| compound | space group | functional | remark | energy of mixing ΔE_mix (reference states: Zr5AlSn3 and Zr5GaSn3, both in space group P63/mcm) [meV atom⁻¹] |
|---|---|---|---|---|
| trigonal Zr10AlGaSn6 | P-31m | WC | doubtful: it includes the strain energy of another functional's geometry | 0.639 |